HSEsol gives LiSi2Sb3 (space group Imm2, no. 44) a formation energy of 0.02 eV/atom.
r²SCAN gives NaAlSe2 (space group I-42d) a G of 11 GPa and a Young modulus of 29 GPa.
r2SCAN+rVV10 predicts that TlAl2AsO6 (space group P-3) has a G of 39 GPa and a Young modulus of 94.7 GPa.
r²SCAN gives Sr2BC2N2(CN) (space group R3m) an atomic volume of 16.6 Å3/atom.
r²SCAN predicts that Ti2RuOs3Ge2 (space group Cmmm) has a theoretical energy gap of 0.00 eV.
r2SCAN+D4 gives N3S4Cl (space group Cmcm) a formation energy of 0.34 eV/atom.
PBEsol gives Pt2MnLu2 (space group Immm, no. 71) a volumetric mass density of 13.74 g/cm^3 and a N(E_F) of 0.70 per eV per atom.
r2SCAN+rVV10 gives Mg3SbN (space group Pm-3m, no. 221) an atomic volume of 16.3 Å3/atom.
r²SCAN predicts that NpK2RbO4 (space group P4/mmm, no. 123) has a volumetric mass density of 4.26 g/cm^3, a formation energy with respect to competing phases of 77 meV per atom, an atomization energy per atom of 4.63 eV/atom and a N(E_F) of 0.20 per eV per atom.
Experiment gives NaNO2 (Imm2) a bulk modulus of 21.9 GPa (single crystal, diamond-anvil single-crystal XRD). r²SCAN predicts that sodium nitrite (NaNO2) (space group Imm2, no. 44) has a K_0 of 30 GPa.
r²SCAN predicts that Pa2Mo2O11 (space group Pmm2) has a magnetization M of 0.00 μ_B/atom.
r²SCAN predicts that Ca2SrN2 (space group C2/m, no. 12) has a formation energy of -0.83 eV/atom.
HSEsol predicts that Be3CuNa2As3 (space group Imm2, no. 44) has a theoretical min. direct gap of 1.17 eV and a volumetric mass density of 4.16 g/cm^3.
r²SCAN predicts that MoFeLiO4Cl (space group P2_1/m, no. 11) has a magnetization M of 0.00 μ_B/atom.
r²SCAN predicts that Bi5Ba4K7 (space group I-4, no. 82) has a formation energy of -0.80 eV/atom.
r²SCAN gives ZnAgMn6C2 (space group Fm-3m, no. 225) a formation energy of -0.07 eV/atom.
PBEsol gives Sn3CuHf5 (space group P6_3/mcm, no. 193) a formation energy of -0.44 eV/atom.
r2SCAN+U predicts that WCrO4F2 (space group P1, no. 1) has a largest local moment of 1.70 Bohr magnetons, a magnetization of 0.24 T, a magnitude of the spin polarisation P at the Fermi energy of 100 % and an E(lowest non-FM order) − E(FM) of 4.2 meV per magnetic atom.
r²SCAN gives Ti2Th3N6 (space group I4/mmm, no. 139) a magnetization M of 0.00 μ_B/atom.
r2SCAN+rVV10 predicts that Bi2PdK2 (space group Cmmm, no. 65) has a formation energy of -0.36 eV/atom.
HSE06 gives HgSeS2 (space group C2, no. 5) a theoretical min. direct gap of 2.18 eV.
r²SCAN predicts that Mn2Al3 (space group P4132) has an atomic volume of 14.0 Å3/atom.
HSE06 gives CuMgKC4 (space group P4_222, no. 93) a theoretical min. direct gap of 1.88 eV.
r²SCAN predicts that K2PtAs2 (space group Cmcm) has a formation energy with respect to competing phases of 1 meV per atom.